crystal; space group; case; functional; result
In3 O6 Sc1; R-3; +3.6% shear, axes [11-20] and [0001]; PBEsol; "energy relative to the unstrained cell 3.331 meV/atom; shear stress 2.301 GPa"
Cs2 Te3; Cmc21; +1% strain applied along the [100] axis; MACE-MPA-0 (machine-learned potential); "energy relative to the unstrained cell 0.168 meV/atom; uniaxial stress, positive in tension 0.112 GPa"
Ru2Hf2C3; C2/m; +2.25% uniaxial strain along [001]; SevenNet-l3i5 (machine-learned potential); "energy relative to the unstrained cell 2.642 meV/atom; uniaxial stress, positive in tension 2.895 GPa"
Cu1 Se2 Sr1; Cmcm; (001) plane strained biaxially by -1.2%; SevenNet-l3i5 (machine-learned potential); "energy relative to the unstrained cell 1.680 meV/atom; mean in-plane stress, positive in tension -0.869 GPa"
Pb7 S1 Se5 Te1; R3m; -1.5% strain applied along the [0001] axis; PBEsol; "energy relative to the unstrained cell 0.955 meV/atom; uniaxial stress, positive in tension -0.686 GPa"
Ge1 O8 Zr3; I-42m; +2.4% shear, axes [001] and [110]; PET-OMat-S (machine-learned potential); "energy relative to the unstrained cell 0.568 meV/atom; shear stress 0.658 GPa"
B2 N1 Sb1; -; 2D slab, biaxial strain ε∥ = +2.25%; r²SCAN; "energy relative to the unstrained cell 10.97 meV/atom; mean in-plane stress, positive in tension 2.324 N/m"
Pb2CdSn3S6; C2/m; -2% uniaxial strain along [100]; PBEsol; "energy relative to the unstrained cell 2.937 meV/atom; uniaxial stress, positive in tension -1.924 GPa"